Calculations on K2B2S5 (Pnma, orthorhombic) with r2SCAN+rVV10 yield a distance to the next valence band of 0.00 eV.

With DFT (r2SCAN), we obtain for Ca3Ga3Si (C2/m) an interband ε2 (0.5 eV) of 39, an interband ε2 (0.75 eV) of 29, an interband ε2 (1 eV) of 25, an interband ε2 (1.25 eV) of 20, an interband ε2 (1.5 eV) of 20 and an interband ε2 (2 eV) of 16.

Calculations on LaMoN3 (P21/m) with DFT (r2SCAN) yield a mean Bader basin volume (La) of 20.9 Å³, a mean Bader basin volume (Mo) of 11.4 Å³ and a mean Bader basin volume (N) of 17.4 Å³.

With DFT (r2SCAN), we obtain for BaAuGe (P-6m2, hexagonal) a plasma frequency of 4.07 eV, a rms Fermi velocity of 4.82 ×10⁵ m/s, a resistivity times mean free path of 17.2 ×10⁻¹⁶ Ω m², a lowest plasma frequency of 1.71 eV, a highest plasma frequency of 4.84 eV and a resistivity times mean free path along best axis of 12.9 ×10⁻¹⁶ Ω m².